DFT results

TlMnZrF7 (Cmcm) / r2SCAN+U / sizes of spin moments (with spin-orbit coupling, Mn) 4.29 μB
Hf2TiGa (P4/mmm) / r2SCAN meta-GGA / sizes of spin moments (with spin-orbit coupling, Ti) 0.75 μB
Ca2CrHfO6 (P2_1/c) / r2SCAN+U / sizes of spin moments (with spin-orbit coupling, Cr) 1.71 μB / net spin moment (with spin-orbit coupling) 2.00 μB per formula unit
InPaV2O8 (I-4) / r2SCAN meta-GGA / sizes of spin moments (with spin-orbit coupling, V) 0.71 μB / net spin moment (with spin-orbit coupling) 1.99 μB per formula unit
Ni2RhPt8 (P-1) / r2SCAN meta-GGA / sizes of spin moments (with spin-orbit coupling, Ni) 1.09 μB / sizes of spin moments (with spin-orbit coupling, Rh) 0.73 μB / sizes of spin moments (with spin-orbit coupling, Pt) 0.26 μB / net spin moment (with spin-orbit coupling) 4.79 μB per formula unit
Ta2VS6 (Cm) / r2SCAN+rVV10 / sizes of spin moments (with spin-orbit coupling, V) 1.41 μB
Fe2AuAl (I4/mmm) / r2SCAN meta-GGA / sizes of spin moments (with spin-orbit coupling, Fe) 2.89 μB / net spin moment (with spin-orbit coupling) 5.42 μB per formula unit
SrCuMnTe3 (P2_1/m) / r2SCAN+rVV10 / sizes of spin moments (with spin-orbit coupling, Mn) 4.22 μB / net spin moment (with spin-orbit coupling) 4.20 μB per formula unit
Ag2AuF6 (C2/c) / r2SCAN meta-GGA / sizes of spin moments (with spin-orbit coupling, Ag) 0.30 μB
Yb2LuBiO6 (P2_1/c) / r2SCAN meta-GGA / sizes of spin moments (with spin-orbit coupling, Yb) 0.79 μB
EuPaP2 (R-3m) / r2SCAN meta-GGA / sizes of spin moments (with spin-orbit coupling, Eu) 6.65 μB
Ag2HgRuF8 (P2/m) / r2SCAN meta-GGA / sizes of spin moments (with spin-orbit coupling, Ru) 1.13 μB
Ni12PtGa3 (P4/mmm) / r2SCAN meta-GGA / sizes of spin moments (with spin-orbit coupling, Pt) 0.36 μB / net spin moment (with spin-orbit coupling) 5.19 μB per formula unit
MgVTeO6 (P-31c) / r2SCAN meta-GGA / sizes of spin moments (with spin-orbit coupling, V) 0.78 μB / net spin moment (with spin-orbit coupling) 1.00 μB per formula unit
Zr2Fe3Sn (P6_3/mmc) / r2SCAN meta-GGA / sizes of spin moments (with spin-orbit coupling, Zr) 0.72 μB / sizes of spin moments (with spin-orbit coupling, Fe) 2.48 μB / net spin moment (with spin-orbit coupling) 4.75 μB per formula unit
FrBiMnCl6 (P312) / r2SCAN+U+rVV10 / sizes of spin moments (with spin-orbit coupling, Mn) 4.50 μB / net spin moment (with spin-orbit coupling) 5.00 μB per formula unit
Pu2BrF4 (R-3m) / r2SCAN meta-GGA / sizes of spin moments (with spin-orbit coupling, Pu) 4.68 μB / net spin moment (with spin-orbit coupling) 10.71 μB per formula unit
LiCm(CN2)2 (P2_1/m) / r2SCAN meta-GGA / sizes of spin moments (with spin-orbit coupling, Cm) 6.37 μB
CoIrZnGe (F-43m) / r2SCAN meta-GGA / sizes of spin moments (with spin-orbit coupling, Co) 1.29 μB
AgMnIrO6 (P-31c) / r2SCAN meta-GGA / sizes of spin moments (with spin-orbit coupling, Mn) 2.39 μB / sizes of spin moments (with spin-orbit coupling, Ir) 0.59 μB / net spin moment (with spin-orbit coupling) 1.22 μB per formula unit
Ba2ZnNpO6 (Fm-3m) / r2SCAN meta-GGA / sizes of spin moments (with spin-orbit coupling, Np) 0.95 μB
Ni3Mo2O8(TeO3) (C2/m) / r2SCAN+U / sizes of spin moments (with spin-orbit coupling, Ni) 1.69 μB
MnTiTe4 (P-3m1) / r2SCAN+rVV10 / sizes of spin moments (with spin-orbit coupling, Mn) 3.54 μB / net spin moment (with spin-orbit coupling) 3.18 μB per formula unit
Mn2Co2Ir2GaAl (P-4m2) / r2SCAN meta-GGA / sizes of spin moments (with spin-orbit coupling, Mn) 3.55 μB / sizes of spin moments (with spin-orbit coupling, Co) 1.48 μB